Calculated properties

Calculations on hexagonal AgCu6In [P-6m2] with r2SCAN meta-GGA yield an E_form of 0.0 eV atom⁻¹.
Calculations on triclinic BaB2ZrS3O3 [P1] with r2SCAN+D3(BJ) yield a mean electronic dielectric constant ε∞ of 4.546 and a long-wavelength refractive index n∞ averaged over polarisation directions of 2.132.
With HSE06 hybrid DFT, we obtain for orthorhombic Ge2Sn4SiC [Amm2] (-1.6% [100] uniaxial strain) an electronic density of states near the Fermi level (within about 0.2 eV) of 0.078 states/eV per atom, a strain energy Es of 1.648 meV/atom and a longitudinal stress in uniaxial tension (+) or compression (−) of -1.440 GPa.
Calculations on Ga4PBiSb2 [Pmm2] with revTPSS yield an electronic density of states near the Fermi level (within about 0.2 eV) of 0.033 states/eV per atom.
With HSE06 hybrid DFT, we obtain for orthorhombic HgCd4Se4Te [Imm2] an E_form of -0.6 eV atom⁻¹.
Calculations on monoclinic Ca3Al2As4 [C2/c] (+2.4% biaxial strain parallel to (010)) with PET-MAD-S 1.6 (machine-learned potential) yield a wavenumber of the lowest-lying optical phonon at the Brillouin zone centre (negative if imaginary) of 57.84 1/cm.
Calculations on Au2PdSn [I-4m2] with HSE06 hybrid DFT yield a calculated energy band gap of 0.0 eV.
Calculations on CrP4 [Immm] with r2SCAN meta-GGA (remark: doubtful: it relaxed to a cell whose proportions differ from the given one's by over 8%) yield a net magnetic moment μ of 0.4 Bohr magnetons per atom.
With r2SCAN meta-GGA, we obtain for tetragonal FeIr3 [P4/mmm] (+0.75% biaxial strain parallel to (001)) a net magnetic moment μ of 0.0 Bohr magnetons per atom.
With rVV10+SOC, we obtain for monoclinic SrAsH [P2_1/m] (-0.8% biaxial strain parallel to (010)) a strain energy Es of 0.613 meV/atom and a mean biaxial stress (tension positive) of -0.555 GPa.
Calculations on hexagonal SrAuAs [P6_3/mmc] with N12 (remark: without LO-TO splitting) yield an ω_max(Γ) of 156 1/cm.
Calculations on monoclinic InGaB2N3Sb [Cm] with DFT (PBEsol) yield a volume per atom of 16 Å^3/atom.
Calculations on tetragonal ZrAuGe2 [P4/nmm] with rev-vdW-DF2 yield an electronic density of states near the Fermi level (within about 0.2 eV) of 0.454 states/eV per atom.
Calculations on tetragonal Nb10FeCo [I4/mmm] with HSE06 hybrid DFT yield an electronic density of states near the Fermi level (within about 0.4 eV) of 0.825 states/eV per atom, a spin polarisation of the electronic states near the Fermi level of 11.48 %, a largest atomic spin magnetic moment of 2.892 Bohr magnetons and a formation energy referenced to the P4/mmm phases of Nb5Fe and Nb5Co of -90.87 meV/atom.
With r2SCAN+rVV10, we obtain for ZrMoS3Te [P3m1] a wavenumber of the lowest-lying optical phonon at the Brillouin zone centre (negative if imaginary) of 24.33 1/cm.
Calculations on hexagonal LaAlSn [P-6m2] with MS1 yield a volume per atom of 26 Å^3/atom.
With HSE06 hybrid DFT, we obtain for wurtzite cadmium selenide (-1% biaxial strain parallel to (11-20)) a calculated energy band gap of 1.6 eV. In the lab, unstrained CdSe (P63mc) shows a band gap of 1.74 eV (300 K).
With PET-MAD-S 1.6 (machine-learned potential), we obtain for rhombohedral TlGaCl6 [R-3] a bulk modulus B0 of 34 GPa.
With HSE06 hybrid DFT, we obtain for Pd7Ga [Fm-3m] (on the lattice of Pd7Sn) a calculated energy band gap of 0.0 eV.
Calculations on CsLiGeF6 [P312] (+3% biaxial strain in the (0001) plane) with BEEF-vdW yield a calculated lowest direct band-gap energy E_dir of 5.703 eV.
Calculations on monoclinic Ac4Se3STe2 [Cm] (+1% [010] uniaxial strain, lateral dimensions fixed) with r2SCAN meta-GGA yield a calculated lowest direct band-gap energy E_dir of 2.734 eV.
With r2SCAN meta-GGA, we obtain for trigonal Ba3OS2 [P-3m1] a calculated energy band gap of 2.5 eV.
With HSE06 hybrid DFT, we obtain for full-Heusler MnFe2Ge (remark: doubtful) a wavenumber of the lowest-lying optical phonon at the Brillouin zone centre (negative if imaginary) of -264.7 1/cm.
Calculations on cubic Sr3CaS4 [Pm-3m] with rev-vdW-DF2 yield a volume per atom of 27 Å^3/atom.